| Compound | Space group | Method | Result |
|---|---|---|---|
| monoclinic AuFe2Sc8 | C2/m | DFT-r2SCAN | Fermi-level DOS projected onto Sc 3d orbitals (per eV per Sc atom) 0.65; Fermi-level DOS projected onto Fe 3d orbitals (per eV per Fe atom) 0.41; Fermi-level DOS projected onto Au 5d orbitals (per eV per Au atom) 0.040 |
| tetragonal Ag3ScSn4Sr2 | P-4m2 | DFT-r2SCAN | Fermi-level DOS projected onto Sr 4d orbitals (per eV per Sr atom) 0.20; Fermi-level DOS projected onto Sc 3d orbitals (per eV per Sc atom) 0.68; Fermi-level DOS projected onto Ag 4d orbitals (per eV per Ag atom) 0.069; Fermi-level DOS projected onto Sn 5s orbitals (per eV per Sn atom) 0.041; Fermi-level DOS projected onto Sn 5p orbitals (per eV per Sn atom) 0.44 |
| orthorhombic LaRhSi2 | Pnma | DFT-r2SCAN | Fermi-level DOS projected onto La 5d orbitals (per eV per La atom) 0.54; Fermi-level DOS projected onto La 4f orbitals (per eV per La atom) 0.079; Fermi-level DOS projected onto Rh 4d orbitals (per eV per Rh atom) 0.51; Fermi-level DOS projected onto Si 3p orbitals (per eV per Si atom) 0.25 |
| hexagonal CDy5Si3 | P63/mcm | DFT-r2SCAN | Fermi-level DOS projected onto Dy 5d orbitals (per eV per Dy atom) 0.70; Fermi-level DOS projected onto Si 3p orbitals (per eV per Si atom) 0.67; Fermi-level DOS projected onto C 2p orbitals (per eV per C atom) 0.79 |